First-principles data

[linear response in PBEsol] Ir7Tc in Fm-3m, #225: λ_ep = 0.45
[r2SCAN+D4] AsGe2S2 in C2/m, #12: magnetization M = 0.00 μB/atom